DFT results

With DFT (LDA), we obtain for a Cl substitutional on C (site 1 of 3) in Ta4C3 (space group R3m) (1 of 12 replaced) a N(E) within ~0.4 eV of E_F of 0.399 states/eV per atom.
Calculations on a Bi substitutional on Ti in TiSnSe4 (space group P3m1) (1 of 4 replaced) with PBE+D3(BJ) yield a substitutional energy of 2.68 eV.
Calculations on TaW6(0 0 1) surface (space group C2/m) (slab thickness = 7.0 Å) with SevenNet-0 (machine-learned potential) yield a surface energy of 4.20 J/m².
With DFT-PBE, we obtain for the (110) surface of SiCO4 (space group C2221) (9.0 Å film) an electron affinity χ of 4.25 eV.
Calculations on a neutral Te-on-Sn antisite (site 1 of 3) in Sn4S5Te3 (space group Cm) (24-atom cell, from the pure elements) with DFT-PBEsol yield an energy of formation of 0.88 eV.
Calculations on the (10-10) surface of 2H-SiC (space group P63mc) (10.7 Å film, hydrogen-capped) with HSE06@PBE yield a calculated direct band gap of 4.030 eV. When bulk SiC (cubic, F-43m) is measured, the smallest direct gap is 6.0 eV (300 K).
With PET-OMat-S (machine-learned potential), we obtain for a Bi substitutional on Mo (site 1 of 3) in Mo2SSe3 (space group P-6m2) (1 of 12 replaced) (remark: doubtful: it includes the strain energy of another functional's geometry) a substitutional energy of 4.70 eV.
With DFT-PBEsol, we obtain for a neutral N interstitial in β-Ge3N4 (simulation box of 28 atoms) a largest host-atom relaxation distance of 1.230 Å.
Calculations on the (010) surface of TiMo (space group Cmmm) (4.6 Å film) with DFT-r2SCAN yield a WF of 4.68 eV.
Calculations on rutile GeO2 (space group P42/mnm) with HSE06@PBE yield a calculated energy gap of 3.41 eV. Experiment gives it a band gap of 4.68 eV (rutile).
With revPBE, we obtain for Pd(0 0 1) surface (slab thickness = 5.9 Å) a WF of 4.95 eV. As measured, Pd (Fm-3m) has a work function of 4.96 eV (298 K, photoelectric).
Calculations on HfO2(1 0 0) surface (space group P42/nmc) (slab thickness = 3.6 Å) with DFT-PBE yield a VBM depth below vacuum of 6.10 eV.
Calculations on the (11-20) surface of In2GaP3 (space group P3m1) (10.1 Å film) with HSE06@PBE yield a calculated direct band gap of 2.035 eV.
Calculations on a neutral N vacancy in ZrN (space group I4/mmm) (under -0.75% of biaxial strain in the (001) plane, 32-atom cell, Zr-rich) with DFT (LDA) (remark: doubtful: it includes the strain energy of another functional's geometry) yield an energy of formation of -0.38 eV.
With AM05, we obtain for the (100) surface of rutile WO2 (space group P42/mnm) (15.0 Å film) a WF of 5.79 eV. Measurements on WO2 (P21/c) find a work function of 4.95 eV.
With PBE+D3(BJ), we obtain for a neutral Nb antisite on the S site (next to 2 Mo and 1 W) in NbW2MoS8 (space group Pmm2) (relative to the pure elements, supercell of 24 atoms) an energy of formation of 2.72 eV.